DFT results

calcite-type MnCO3 | HSE06 | clamped-ion dielectric permittivity ε(∞) 3.05 | refractive index n 1.75 | birefringence Δn 0.205 | reflectance R (hν < E_g) 0.074 | electronic polarizability volume 5.01 Å³ per formula unit; vs experimental value: refractive index = 1.738 (calcite type, geometric mean of ordinary (twice) and extraordinary indices), size of the birefringence = 0.22 (rhodochrosite, at 589 nm)